Computed values

| Crystal | System | Functional | Remark | ⁷¹Ga NMR quadrupolar coupling parameter C_Q [MHz] | EFG tensor asymmetry |
|---|---|---|---|---|---|
| a-GaZnO (Ga:Zn = 2:1) | Ga atom (with a share of the trapped electrons; neighbours O at 1.87, 1.97 and 1.98 Å; nearest metal Zn at 2.60 Å; 1.54 Å from the defect) at an O vacancy with one H 2.0 Å away (charge -1; as H on metal; the missing O was bonded to 2 Ga and 2 Zn; the metals nearest to the vacant site are Ga at 1.5 Å, Zn at 1.6 Å, Ga at 2.0 Å, Zn at 2.7 Å and Zn at 2.8 Å) | LAK on r2SCAN geometries | such values missed their lab check; a learned potential made the glass; metals trap two of the electrons | -27.1 | 0.43 |